DFT results

When the (111) surface of Hf2Rh6C (space group Fm-3m) (18.3 Å film) is calculated with vdW-DF3-opt1, the average DOS within approximately ±0.2 eV of the Fermi level is 0.848 states/eV per atom. When the (10-11) surface of α-rhombohedral elemental boron (film 12.0 angstroms in thickness) is calculated with WC, the electron work function is 4.8 eV. As measured, B (phase not stated) has a work function of 4.45 eV (relatively uncertain, thermionic emission). We ran r2SCAN meta-GGA on neutral interstitial hydrogen in hexagonal Mg5Zn3 (space group P6_3/mcm, #193) (32-atom supercell) and found that its largest atomic shift in the host crystal is 0.065 Å. We ran r2SCAN+rVV10 on the (100) surface of BeZn2Te3 (space group Imm2) (10.4 Å film) and found that its ionization potential (IP) is 5.5 eV. When tetragonal CaCuPtGe2 (space group I-4m2, #119) is calculated with r2SCAN meta-GGA, the lattice constant a is 4.210 Å and the c-axis length is 10.22 Å. When the (10-10) surface of hexagonal Sr2Zn6Ga3 (space group P-62m, #189) (film 20.0 angstroms in thickness) is calculated with r2SCAN meta-GGA, the average DOS within approximately ±0.2 eV of the Fermi level is 0.378 states/eV per atom. We ran HSE06 hybrid DFT on the (100) surface of tetragonal TaNb2CrN2 (space group P4/nmm, #129) (film 7.6 angstroms in thickness) (remark: doubtful) and found that its largest local magnetic moment (spin contribution) is 3.598 μB. We ran GGA-PBEsol on a cerium atom occupying a lanthanum lattice site in orthorhombic LaAuPb (space group Cmc2_1, #36) (substituted fraction x = 1/8) and found that its lattice constant a is 4.840 Å, its lattice parameter b is 8.383 Å, its c-axis length is 7.740 Å, its mean dopant-site bond length (CN = 14) is 3.469 Å and its ΔV_atom/V_atom is -0.510 %. When a neutral phosphorus monovacancy (next to 7 Mg) in trigonal CaMg5P4 (space group P-3m1, #164) (40-atom supercell) is calculated with HSE06 hybrid DFT, the theoretical gap between the highest occupied and lowest unoccupied levels is 0.000 eV. We ran GGA-PBEsol on the (010) surface of monoclinic Zn2SnAs3 (space group Cc, #9) (film 12.2 angstroms in thickness) and found that its electron work function is 5.2 eV. When PtAl8 (space group I4/mmm) is calculated with r2SCAN+SOC, the average DOS within approximately ±0.4 eV of the Fermi level is 0.361 states/eV per atom. When Zn substituting for Hf in HfS3 (space group P21/m) (1 in 12) is calculated with r2SCAN+D3(BJ), the lattice constant a is 5.112 Å, the lattice parameter b is 3.599 Å, the c-axis length is 9.022 Å, the mean dopant-site bond length (CN = 8) is 2.751 Å and the ΔV_atom/V_atom is 0.711 %. When the (101) surface of tetragonal CoGe2 (cobalt digermanide) (space group I4/mcm, #140) (film 7.5 angstroms in thickness) is calculated with HSE06 hybrid DFT, the theoretical VBM–CBM gap is 0.0 eV. In experiments on bulk CoGe2 (phase not stated), the band gap is 0 eV (metallic, no gap). When a magnesium atom occupying a manganese lattice site (next to 4 Ge and 4 Mn) in inverse Heusler Mn2CoGe (space group F-43m, #216) (substituted fraction x = 1/16) is calculated with GGA-PBEsol (remark: doubtful), the average DOS within approximately ±0.4 eV of the Fermi level is 0.703 states/eV per atom, the spin polarization near the Fermi level is 63.87 %, the total magnetic moment per cell is 25 μB and the largest local magnetic moment (spin contribution) is 2.782 μB. We ran WC on Fe substituting for Mn in MnAl12 (space group Im-3) (1 in 4) and found that its average DOS within approximately ±0.4 eV of the Fermi level is 0.299 states/eV per atom. When the (010) surface of PbCd2ZnSe4 (space group Cm) (8.5 Å film) is calculated with DFT-LDA, the ionization potential (IP) is 5.4 eV.